Computed values

With PET-OMAD-S (machine-learned potential), we obtain for Ti4V3N7 in C2/m (-1% uniaxial strain along [100]) an energy relative to the unstrained cell of 0.840 meV/atom and a uniaxial stress, positive in tension of -2.991 GPa.
With DFT-PBEsol, we obtain for ordered In1.5Ga0.5O3 in R3 (-2.4% biaxial strain in the (0001) plane) a mean electron mass of 0.18 electron masses.
With MACE-MPA-0 (machine-learned potential), we obtain for WP2 in P6_3/mmc an energy of formation of -0.37 eV per atom.
With PW91, we obtain for LaYO3 in C2/m (remark: doubtful) a hole mass (harmonic mean over directions) of 1.971 m_e.
With DFT-PBE, we obtain for zinc-blende GaSb in F-43m (+3% uniaxial strain along [110]) a lowest optical phonon at the zone centre (negative if imaginary) of 201.5 cm⁻¹.
As measured, FeAl (Pm-3m) has a Young's modulus of 263 GPa (ordered bcc). Calculations on FeAl in Pm-3m with DFT (LDA) yield a density of states within about 0.2 eV of the Fermi level of 1.076 states/eV per atom, a mean Fermi velocity of 3.284 10⁵ m/s, a spin polarisation near the Fermi level of -60.01 %, a shear modulus (Hill average) of 119.0 GPa, a Young's modulus (Hill average) of 298.7 GPa and an elastic constant C11 of 306.6 GPa.
With BLYP, we obtain for Zr4Ir7Co in C2/m (remark: doubtful: it includes the strain energy of another functional's geometry) an energy of formation of -0.64 eV per atom.
When TaC (Fm-3m) is measured, the C44 is 190 GPa (B1, single crystal, neutron data), the Poisson's ratio is 0.24 (298 K) and the Debye temperature is 616 K (NaCl type, calorimetric). With DFT-PBEsol, we obtain for rock-salt TaC an elastic constant C44 of 181.9 GPa, a Poisson's ratio (Hill average) of 0.229, a longitudinal speed of sound in a polycrystal of 6.679 km/s, a transverse speed of sound in a polycrystal of 3.960 km/s and an elastic Debye temperature of 587.7 K.